Calculated properties

* bare C54-TiSi2(001), surface Si atom (bonded to 2 Si and 4 Ti, and to Si of the adsorbate; 0.1 Å below the adsorbate-free surface's top heavy atom; one of 2 alike) beside intact adsorbed SiH2Cl2, coverage 0.64 per nm²: r2SCAN+rVV10 (remark: the thin slab distorts; the surface is metastable, as it has a lower form; at best metastable, as a reacted form is lower) shortest bond length Si-Si 2.45 Å, longest bond length Si-Si 2.61 Å, shortest bond length Si-Ti 2.56 Å, longest bond length Si-Ti 2.79 Å, bond length Si-Si (to the adsorbate) 2.58 Å
* gaseous HNCO, name: isocyanic acid: ωB97M-V//ωB97X-D3(BJ) change in the cation's energy on relaxing from the neutral's geometry -0.12 eV